Formula & Symmetry & Case & Method & Remark & Result & lab value \\
\hline
InGa4N5 & Imm2 & - & r2SCAN+rVV10 & doubtful: it includes the strain energy of another functional's geometry & formation energy -0.57 eV/atom & - \\
Mg2CdTe3 & Cmc21 & - & optB86b-vdW+U & - & volume 34.2 Å³/atom & - \\
WGe5C6 & C222 & pressurized to 12 GPa & DFT (PBEsol) & - & density of states within about 0.4 eV of the Fermi level 0.325 states/eV per atom & - \\
Ba2PtSi & R3m & - & DFT (PBEsol) & - & lowest optical phonon at the zone centre (negative if imaginary) 60.38 cm⁻¹; resistivity from phonons at 300 K (in the basal plane) 64.59 μΩ cm; resistivity from phonons at 300 K (along c) 130.2 μΩ cm; electron-phonon coupling constant λ 0.642; electrons' mean free path at 300 K 5.732 nm & - \\
LaThN2I & P21/m & pressurized to 1 GPa & MACE-MPA-0 (machine-learned potential) & without LO-TO splitting & highest zone-center phonon frequency 558 cm-1 & - \\
ZrNi2P2 & I4/mmm & biaxially strained by +1% in the (100) plane & DFT (r2SCAN) & without LO-TO splitting & highest zone-center phonon frequency 415 cm-1 & - \\
Pb4SnS4Se & R3m & - & SevenNet-l3i5 (machine-learned potential) & - & formation energy -0.52 eV/atom & - \\
wurtzite-kesterite silver zinc tin sulfide & - & +1.5% biaxial (001) strain at constant perpendicular cell length & DFT (r2SCAN) & without LO-TO splitting & highest zone-center phonon frequency 341 cm-1 & - \\
Y3Co2Ga & P4/mmm & on the lattice of Sc3Co2Ga & hybrid DFT (HSE06) & - & calculated band gap 0.00 eV & - \\
Ag2Cu2TiTe4 & I-42m & +1.5% biaxial (001) strain at constant perpendicular cell length & hybrid DFT (HSE06) & without LO-TO splitting & highest zone-center phonon frequency 272 cm-1 & - \\
InGa2AlSbP3 & Pm & - & DFT (r2SCAN) & - & density 4.364 g/cm³; mean distance to the nearest neighbour 2.420 Å; lattice constant a 6.638 Å; lattice constant b 4.041 Å; lattice constant c 7.036 Å; β of the conventional cell 90.04 ° & - \\
Be4SO7 & F-43m & - & DFT (r2SCAN) & doubtful: two programs disagree under PBEsol & calculated smallest direct gap 1.369 eV & - \\
In2AlNSb2 & P3m1 & pressurized to 2 GPa & r2SCAN+rVV10 & - & calculated band gap 0.00 eV & - \\
BaGaH5 & F-43m & - & DFT (PBEsol) & - & lowest optical phonon at the zone centre (negative if imaginary) 124.2 cm⁻¹ & - \\
C15 LaPt2 & Fd-3m & - & vdW-DF3-opt1 & - & calculated band gap 0.00 eV & band gap 0 eV (a metal, no gap) \\
AgCuGa2O4 & P-6m2 & - & r2SCANh & - & calculated band gap 1.44 eV & - \\
titanium ditelluride & I4/mmm & - & MACE-MPA-0 (machine-learned potential) & doubtful: it includes the strain energy of another functional's geometry & formation energy -0.28 eV/atom & TiTe2 (P-3m1): formation enthalpy -50.9 kcal/mol \\
Ru2Pt & C2/c & - & DFT (r2SCAN) & - & volume 14.1 Å³/atom & - \\
Sc2CuIn & P4/mmm & pressurized to 1 GPa & hybrid DFT (HSE06) & - & calculated band gap 0.00 eV & - \\
RuSn2 & I4/mcm & +1.6% biaxial strain in the (100) plane & DFT (PBEsol) & - & density of states within about 0.2 eV of the Fermi level 0.636 states/eV per atom; energy relative to the unstrained cell 7.202 meV/atom; mean in-plane stress, positive in tension 3.625 GPa & - \\
TlAlPAs & P-4m2 & - & MN12-SX & - & calculated smallest direct gap 0.867 eV & - \\
Sn3As4 & P-43m & - & DFT (r2SCAN) & - & lowest optical phonon at the zone centre (negative if imaginary) 61.03 cm⁻¹; mean lattice thermal conductivity at 300 K 9.905 W/(m K); mean lattice thermal conductivity at 300 K with a single isotope of each element 10.42 W/(m K) & - \\
Ti4Si2CN & P-3m1 & - & DFT (PBEsol) & - & formation energy -1.14 eV/atom & - \\
MgAl2SnO6 & R3 & - & PBE0-1/3 & - & calculated smallest direct gap 6.811 eV & - \\
Al4P3N & R3m & - & GFN1-xTB (tight binding) & - & volume 19.4 Å³/atom & - \\
ordered Hf0.75Zr0.25O2 & Pm & - & DFT (PBEsol) & - & hole mass (harmonic mean over directions) 1.052 m_e; shear modulus (Hill average) 103.5 GPa; Young's modulus (Hill average) 273.3 GPa; highest zone-centre vibration of the computed cell 687.0 cm⁻¹; energy of mixing from HfO2 and ZrO2 in the Pnma structure 0.184 meV/atom; Poisson's ratio (Hill average) 0.320 & - \\
ordered Hg0.5Zn0.5Se0.25Te0.75 & P-4m2 & - & Stillinger-Weber (force field) & - & shear modulus (Hill average) 17.94 GPa; Young's modulus (Hill average) 48.10 GPa; elastic constant C11 67.54 GPa; elastic constant C12 35.29 GPa; elastic constant C13 43.96 GPa; elastic constant C33 74.53 GPa & - \\
SrCaAuBi & F-43m & - & DFT (LDA) & - & formation energy -0.87 eV/atom & - \\
MgCuP & P63mc & - & OFR2 & - & calculated smallest direct gap 0.651 eV & - \\
In2PAs & P21/m & - & DFT (PBEsol) & - & volume 27.0 Å³/atom & - \\
Sc3ZrSn2 & P-4m2 & - & PET-OMAD-S (machine-learned potential) & - & volume 22.9 Å³/atom & - \\
CuAu-ordered Ga0.5Al0.5N & P-4m2 & [100]–[001] shear strain: +3.38% & DFT (PBEsol) & doubtful: two programs disagree under PBEsol & lattice thermal conductivity along the c axis at 300 K 106.2 W/(m K) & - \\